{"formula": "bare Mo(110)", "case": "ordered monolayer of the carboxylic acid C12H22O2 (R-COOH → RCOO* + ½ H2, R = undec-10-enyl), 4.77 molecules per nm², 1 per cell", "xc": "r2SCAN+rVV10 on rev-vdW-DF2 geometries", "remark": "this kind of calculation missed its lab check; such changes were mostly too negative; a carboxylate has bent over, and binds through its carbon too", "overlayer-induced change in work function ΔW [eV]": -0.56}
{"formula": "baddeleyite (ZrO2)", "case": "Cl–Ga defect pair (Cl_O–Ga_Zr), charge -2, on the O site with 3 Zr at 2.05 to 2.16 Å, atom: Zr with 6 O at 2.10 to 2.30 Å, 1 Ga at 2.87 Å and 1 Cl at 2.88 Å, 2.1 Å from the defect", "xc": "r2SCAN ΔSCF", "remark": "such values missed their lab check, which had only other elements", "Zr 3d core-electron binding energy shift (ΔCEBE) relative to the pristine lattice [eV]": -0.66, "initial-state contribution to the Zr 3d core-level shift relative to the perfect crystal [eV]": -0.20, "final-state contribution to the Zr 3d core-level shift relative to the perfect crystal [eV]": -0.46}
{"formula": "ordered Hf0.5Zr0.5O2", "sg": "Cmmm", "case": "Li replacing Zr (Li_Zr)", "xc": "HSE", "d_min(Li–O), q = +3 [Å]": 1.80, "lithium displacement from the lattice site in the +3 charge state [Å]": 1.52, "d_min(Li–O), q = +2 [Å]": 1.81, "lithium displacement from the lattice site in the +2 charge state [Å]": 1.32, "d_min(Li–O), q = +1 [Å]": 1.85, "lithium displacement from the lattice site in the +1 charge state [Å]": 0.99}
{"formula": "RuF5 adsorbed on Al/Ru-terminated RuAl(110)", "xc": "detailed balance with unit sticking on optB88-vdW//rev-vdW-DF2", "remark": "the same calculation in rev-vdW-DF2 missed its lab check on binding energies", "log10 k_des (s⁻¹) at 200 °C": -41.7, "log10 k_des (s⁻¹) at 300 °C": -31.3, "log10 k_des (s⁻¹) at 400 °C": -24.0}
{"formula": "gas-phase protolysis ScCp2Cl + N2H4 → Sc(NH2NH)CpCl + CpH", "xc": "PBE0-D3(BJ)//ωB97X-D3(BJ)", "remark": "the same calculation in ωB97M-V missed its lab check on transition metals' reaction enthalpies", "ΔrH(298 K) [kJ/mol]": 54.2}
{"formula": "beta-Ga2O3", "case": "C–H defect pair (C_O–H_i), O site type: 3 × Ga at mean 1.91 Å, spin polarization 0 μB at q = +3 and 1 μB at q = +2, metastable minimum used for q = +3", "xc": "HISS", "remark": "it has rearranged away from the named sites; one charge is never the lowest (negative U); such values missed their lab check", "vertical emission energy for radiative electron capture at charge state +3 [eV]": 1.23, "vertical optical ionization energy, electron to the conduction band, initial charge state +2 [eV]": 4.59}
{"formula": "amorphous In-Ga oxide (In:Ga = 3:1)", "case": "O atom (bonded to 2 In and 1 Ga; 3.41 Å from the defect) at two interstitial H from a split H2 (charge 0; as one H on metal and a hydroxyl; the metals nearest to either H are In at 1.9 Å, In at 2.4 Å, Ga at 2.4 Å, In at 2.5 Å and In at 2.9 Å)", "xc": "r²SCAN", "remark": "such values missed their lab check; a learned potential made the glass", "electric quadrupole coupling constant C_Q of the O-17 nucleus [MHz]": 5.00, "electric field gradient asymmetry parameter": 0.09}
{"formula": "AlN(10-10) surface passivated with one fluorine atom on every top-layer aluminum and one hydrogen atom on every top-layer nitrogen", "case": "etch step *AlF + *N + HF(g) + H2O(g) → *AlF-F + *N-H + H2O(g), where F is shared with Al (HF splitting its H-F bond over AlF and N, with H2O as the proton's relay), periodic slab with a lateral area of 0.93 nm²", "xc": "r2SCAN+rVV10", "length of the newly formed Al–F bond in the product [Å]": 1.91, "length of the newly formed N–H bond in the product [Å]": 1.03}
{"formula": "interstitial H in amorphous In-Sn-Zn oxide (In:Sn:Zn = 1:1:1)", "case": "150-atom sample no. 5, Fermi level at the conduction band minimum, against ½H2", "xc": "r²SCAN", "remark": "a learned potential made the glass; the activation energy is too high, to judge by measurements on In-Ga-Zn oxides", "E_f + Em (lowest formation energy, long-range migration barrier), q = +1 [eV]": -0.15}
{"formula": "bare Ir(111)", "case": "band of the torsion of CH3 bonded to N (mixed with the skeletal bend at Ti bonded to three Ir and three N; 5 modes per cell) at the reacting site after the step Ti(NMe2)4 → Ti(NMe2)3* + NMe2*, 1.0 nm² cell", "xc": "r2SCAN+rVV10", "remark": "such values missed their lab check in r2SCAN+rVV10; the product may have lower forms", "harmonic vibrational frequency of the band's lowest mode [cm^-1]": 307, "harmonic wavenumber of the highest mode in the band [cm^-1]": 383}
{"formula": "amorphous Ga-Zn oxide (Ga:Zn = 1:1)", "case": "O atom (of a hydroxyl; neighbours Zn at 2.05 Å (which has 4 O), Zn at 2.05 Å (4 O), Ga at 2.19 Å (5 O); H at 0.977 Å; 0.98 Å from the defect) at interstitial H (charge +1; as a hydroxyl; nearest metals Zn at 2.4 Å, Zn at 2.4 Å, Zn at 2.5 Å, Ga at 2.6 Å and Ga at 2.7 Å), 1 eV broadening, energy scale calibrated to ZnO's measured peak", "xc": "r2SCAN with a full core hole", "remark": "not checked against measurements; a learned potential made the glass; includes a lasting rearrangement of the glass", "σ_abs at the only O K-edge peak [Mb]": 1.32}
{"formula": "a free-standing (101) film of 6 cation layers cut from anatase (I41/amd) TiO2", "case": "2×1 cell, bare, doped with 1 Al for Ti and 1 interstitial H per 39 Å² cell, dopants in the second cation layer", "xc": "r2SCAN+rVV10", "remark": "not checked against measurements", "solution energy (taking up corundum and H2O and giving off rutile TiO2) [eV per Al]": -0.025, "vacuum-level step change ΔΔE_vac (doped minus undoped, dopant side minus opposite side) [eV]": -0.12}